First-principles data

With r2SCAN + Landauer transport, we obtain for Ni substitutionals on Ti sites at the (113) TB in C54 TiSi2 (2.79 at./nm² of solute, a < b < c) (remark: this method missed its lab check on pure metals' clean boundaries; the solute changed the boundary's structure; may not be converged) an additional specific resistance due to the solute of 0.050 fΩ m², an AR of 1.72 fΩ m², a mean electron reflectivity of 50.9 % and a Landauer conductance divided by cross-sectional area of 0.2951 ×10¹⁵ S/m².
With r2SCAN + Landauer transport, we obtain for Si at the Σ13 (510)[001] symmetric tilt grain boundary in fcc Cu (substituting for Cu, 1.02 solute atoms per nm²) (remark: this method missed its lab check on pure metals' clean boundaries; may not be converged) an additional specific resistance due to the solute of 0.050 fΩ m², an AR of 0.162 fΩ m², a mean electron reflectivity of 15.5 % and a Landauer conductance divided by cross-sectional area of 0.9543 ×10¹⁵ S/m².
Calculations on H solute at the fcc Ir Σ7 (321)[-111] STGB (interstitial segregant, 3.62 atoms/nm² of boundary) with PBEsol + Landauer transport (remark: the same calculation in r2SCAN missed its lab check on pure metals' clean boundaries; may not be converged) yield an additional specific resistance due to the solute of -0.048 fΩ m², an AR of 0.676 fΩ m², a mean electron reflectivity of 57.7 % and a Landauer conductance divided by cross-sectional area of 0.8539 ×10¹⁵ S/m².
With r2SCAN + Landauer transport, we obtain for nitrogen at a Σ7 (321)[-111] symmetrical tilt grain boundary in body-centered cubic tungsten (interstitial segregant, 2.66 atoms/nm² of boundary) (remark: this method missed its lab check on pure metals' clean boundaries; may not be converged) an additional specific resistance due to the solute of 0.25 fΩ m², an AR of 1.42 fΩ m², a mean electron reflectivity of 54.1 % and a Landauer conductance divided by cross-sectional area of 0.3802 ×10¹⁵ S/m².